[transition-state theory on PBEsol with r2SCAN+rVV10's prefactor] Bi monomer on Os(0001) (remark: the same calculation in r2SCAN+rVV10 missed its lab check on barriers; only a scale, as the barrier is under 3 kT): k_hop per path along the easiest direction (T = 400 °C) = 9.8e+10 s⁻¹